Calculated properties

We ran PBE on ZrTiO$_{4}$ (I-4m2) (-1% equibiaxial strain in (001)) and found that its hole effective mass (harmonic mean over directions) is 3.332 m_0, its E(ε) − E(0) is 1.946 meV atom⁻¹ and its average in-plane normal stress (+ tensile, − compressive) is -2.345 GPa.

We ran PBEsol on Na6S5O (P31m) (+3.6% biaxial strain in the (0001) plane, other dimensions held) (remark: doubtful) and found that its hole effective mass (harmonic mean over directions) is 2.229 m_0.

We ran r2SCAN on Na$_{4}$SSe (Amm2) (in the unit cell of Ag$_{4}$SSe) and found that its hole effective mass (harmonic mean over directions) is 0.645 m_0.

When Cs2ClBr (P4/mmm) (+3% biaxial strain in the (001) plane, other dimensions held) is calculated with r2SCAN, the hole effective mass (harmonic mean over directions) is 1.261 m_0, the E(ε) − E(0) is 7.481 meV atom⁻¹ and the average in-plane normal stress (+ tensile, − compressive) is 1.107 GPa.

We ran PBEsol on an isolated sheet of GaSe and found that its hole effective mass (harmonic mean over directions) is 2.840 m_0.

We ran r2SCAN on orthorhombic BaPbO$_{3}$ (ε_[100] = -1%, uniaxial) (remark: doubtful: the gap is so narrow that the bands may be inverted) and found that its hole effective mass (harmonic mean over directions) is 0.643 m_0.

We ran vdW-DF-cx on K$_{5}$CuSb$_{2}$ (R-3m) (-1.2% equibiaxial strain in (0001)) (remark: doubtful) and found that its hole effective mass (harmonic mean over directions) is 1.110 m_0.

We ran GLLB-SC on Pb$_{2}$SSe (Fd-3m) and found that its hole effective mass (harmonic mean over directions) is 0.141 m_0.

When Ga2Al2PAs3 (P-4m2) (-0.5% biaxial strain in the (001) plane) is calculated with LDA, the hole effective mass (harmonic mean over directions) is 0.178 m_0.

When ScInAl2N4 (Pm) is calculated with PBEsol (remark: doubtful), the hole effective mass (harmonic mean over directions) is 2.478 m_0.

We ran r2SCAN on CsLuTi$_{2}$O$_{6}$ (Amm2) (pressurized to 6 GPa) and found that its hole effective mass (harmonic mean over directions) is 1.377 m_0.

We ran r2SCAN on HfWO$_{5}$ (Pm) and found that its hole effective mass (harmonic mean over directions) is 2.197 m_0.

We ran rev-vdW-DF2 on Lu2Si2O7 (C2/m) and found that its hole effective mass (harmonic mean over directions) is 2.765 m_0.

When Ga$_{3}$Al$_{5}$As$_{8}$ (P3m1) (+2.4% biaxial (11-20) strain at constant perpendicular cell length) is calculated with LDA, the hole effective mass (harmonic mean over directions) is 0.147 m_0, the E(ε) − E(0) is 13.87 meV atom⁻¹ and the average in-plane normal stress (+ tensile, − compressive) is 3.949 GPa.

We ran LDA on GeSb$_{2}$S$_{4}$ (R3m) (ε_[0001] = -1%, uniaxial) (remark: doubtful: the gap is so narrow that the bands may be inverted) and found that its hole effective mass (harmonic mean over directions) is 0.118 m_0.

When Na3AuI4 (R-3m) is calculated with PBE, the hole effective mass (harmonic mean over directions) is 0.965 m_0.